Simulation summary

compound	space group	case	method	result
Ga$_{2}$AlN$_{2}$P	P3m1, #156	under 10 GPa	HSE06	density of states within about 0.2 eV of the Fermi level 0.047 states/eV per atom
Ta$_{2}$Cr$_{3}$C$_{2}$N$_{3}$	P3m1, #156	-2.25% biaxial (0001) strain at constant perpendicular cell length	PBEsol	density of states within about 0.2 eV of the Fermi level 0.220 states/eV per atom; energy relative to the unstrained cell 25.30 meV/atom; mean in-plane stress, positive in tension -20.37 GPa
Nb$_{6}$FeSb$_{2}$	P$\bar{6}$2m, #189	-	r2SCAN-L	density of states within about 0.2 eV of the Fermi level 0.725 states/eV per atom
VRuCoSi$_{3}$	Pmm2, #25	-	OFR2	density of states within about 0.2 eV of the Fermi level 0.522 states/eV per atom
Ta$_{2}$Nb$_{2}$CN$_{3}$	Cm, #8	uniaxially strained by -3% along [100]	MN12-L	density of states within about 0.2 eV of the Fermi level 0.294 states/eV per atom
Ni5Cu	P-6m2	-	HSE06	density of states within about 0.2 eV of the Fermi level 0.300 states/eV per atom; spin polarisation near the Fermi level -23.30 %; largest spin moment on one atom 1.073 μB
Cd$_{3}$SeTe$_{2}$	P$\bar{3}$m1, #164	-	r2SCAN+rVV10	density of states within about 0.2 eV of the Fermi level 0.308 states/eV per atom; shear modulus (Hill average) 27.55 GPa; Young's modulus (Hill average) 71.88 GPa; Poisson's ratio (Hill average) 0.305; longitudinal speed of sound in a polycrystal 3.711 km/s; transverse speed of sound in a polycrystal 1.967 km/s
ScHf$_{2}$VC$_{4}$	P2/m, #10	under biaxial strain of -4.5% in the (010) plane	rSCAN	density of states within about 0.2 eV of the Fermi level 0.176 states/eV per atom
SnHg$_{4}$SeTe$_{4}$	I4/mmm, #139	-	PBEsol	density of states within about 0.2 eV of the Fermi level 0.454 states/eV per atom
CdRhTe	F$\bar{4}$3m, #216	-	SOGGA	density of states within about 0.2 eV of the Fermi level 0.541 states/eV per atom; mean Fermi velocity 5.723 10⁵ m/s; shear modulus (Hill average) 21.44 GPa; Young's modulus (Hill average) 60.55 GPa; elastic constant C11 151.4 GPa; elastic constant C12 95.83 GPa
Ti$_{2}$Fe	I4/mmm, #139	-	PBEsol	density of states within about 0.2 eV of the Fermi level 1.176 states/eV per atom; mean Fermi velocity 2.497 10⁵ m/s
Mg$_{2}$Hg$_{3}$S$_{2}$Te$_{3}$	Imm2, #44	under 6 GPa	PBEsol	density of states within about 0.2 eV of the Fermi level 0.306 states/eV per atom